First-principles data

- InCl (space group Cmcm), (001) surface, 9.0 Å film: DFT (r2SCAN) E$_{surf}$ 0.1 J m-2
- MgHg$_{4}$S$_{5}$ (space group #119), (100) surface plane, 8.3 Å film: PBE+D3 (remark: doubtful: it includes the strain energy of another functional's geometry) E$_{surf}$ 0.5 J m-2
- SnSiO$_{4}$ (space group #141), (110) surface plane, 9.3 Å film: MACE-MPA-0 (machine-learned potential) E$_{surf}$ 1.0 J m-2
- CaFCl (space group #194), (11$\bar{2}$0) surface plane, 7.9 Å film: DFT (r2SCAN) E$_{surf}$ 0.6 J m-2
- orthorhombic NiSi (space group #62), (001) surface plane, 11.0 Å film: DFT-PBE (remark: doubtful: it includes the strain energy of another functional's geometry) E$_{surf}$ 2.0 J m-2
- Pb$_{5}$S$_{3}$Se$_{2}$ (space group #166), (11$\bar{2}$0) surface plane, 8.5 Å film: MACE-MPA-0 (machine-learned potential) E$_{surf}$ 0.2 J m-2
- Ti3Cu2Al (space group Pmmn), (010) surface, 8.3 Å film: DFT (LDA) E$_{surf}$ 2.3 J m-2
- HfZrO4 (space group Pc), (010) surface, 5.1 Å film: MACE-MPA-0 (machine-learned potential) E$_{surf}$ 1.3 J m-2
- MgCu (space group #99), (110) surface plane, 8.8 Å film: DFT (r2SCAN) (remark: doubtful: it includes the strain energy of another functional's geometry) E$_{surf}$ 1.0 J m-2
- In$_{2}$GaSb$_{3}$ (space group #156), (11$\bar{2}$0) surface plane, 6.8 Å film: AM05 E$_{surf}$ 0.4 J m-2
- Ga (space group #64), (010) surface plane, 7.8 Å film: PET-MAD-S 1.6 (machine-learned potential) E$_{surf}$ 1.0 J m-2; vs experimental value: Ga (Cmce): mean surface energy = 0.767 J/m² (283 to 293 K)
- PdNiSi (space group #38), (010) surface plane, 22.5 Å film: DFT-PBEsol E$_{surf}$ 1.8 J m-2
- HfZr$_{2}$N$_{3}$ (space group #164), (10$\bar{1}$0) surface plane, 8.4 Å film: DFT (r2SCAN) (remark: doubtful: it includes the strain energy of another functional's geometry) E$_{surf}$ 2.6 J m-2
- beta-Si3N4 (space group P63/m), (0001) surface, 4.4 Å film: DFT (r2SCAN) E$_{surf}$ 3.2 J m-2; vs experimental value: Si3N4 (phase not stated): mean surface energy = 1.8 J/m² (clean powder)
- PdSn$_{4}$ (space group #68), (001) surface plane, 12.8 Å film: DFT-PBEsol E$_{surf}$ 0.8 J m-2
- La$_{3}$Ni$_{2}$B$_{2}$N$_{3}$ (space group #139), (100) surface plane, 3.7 Å film: PET-OMat-S (machine-learned potential) E$_{surf}$ 1.1 J m-2
- alpha-cristobalite GeO2 (space group P41212), (001) surface, 9.1 Å film: PBE+D3(BJ) E$_{surf}$ 1.6 J m-2
- MgHg$_{2}$Zn$_{3}$O$_{6}$ (space group #5), (100) surface plane, 10.1 Å film: DFT-PBE (remark: doubtful: it includes the strain energy of another functional's geometry) E$_{surf}$ 0.6 J m-2
- TiGaSb (space group #43), (100) surface plane, 3.9 Å film: DFT-PBEsol E$_{surf}$ 1.3 J m-2
- TaNbN2 (space group Imm2), (010) surface, 8.6 Å film: DFT (r2SCAN) (remark: doubtful: it includes the strain energy of another functional's geometry) E$_{surf}$ 3.4 J m-2
- CdZnS$_{2}$ (space group #156), (11$\bar{2}$0) surface plane, 5.9 Å film: DFT-PBEsol E$_{surf}$ 0.4 J m-2
- Ca$_{3}$Cu$_{2}$O$_{4}$Cl$_{2}$ (space group #139), (101) surface plane, 3.8 Å film: DFT-PBE E$_{surf}$ 0.7 J m-2
- CsCl-type LiPb, (110) surface plane, 7.4 Å film: PET-OMat-S (machine-learned potential) E$_{surf}$ 0.4 J m-2
- W2MoSi6 (space group Immm), (001) surface, 14.5 Å film: DFT-PBE E$_{surf}$ 2.7 J m-2